{"formula": "the reaction W(OH)Cl4* → WCl4* + OH* on W(110)", "xc": "rev-vdW-DF2", "dTS(W-O), breaking bond [Å]": 2.79, "abs(ν_imag) at the TS, rigid slab [cm-1]": 96, "Q_ads^TS (Bader, net) [e]": -1.58, "change in forward activation energy on including zero-point energy [eV]": -0.04}